DFT results

crystal; case; method; remark; nuclear quadrupole interaction constant C_Q(¹¹⁵In) [MHz]; asymmetry parameter η of the electric field gradient tensor
InGaZnO₄ (amorphous, low density, 4.75 g/cm³); In atom (bonded to 5 O at 2.06 to 2.24 Å), defect-free, melt-quenched sample 4; r²SCAN; "such values missed their lab check, which had only other elements; a learned potential made the glass"; -140; 0.82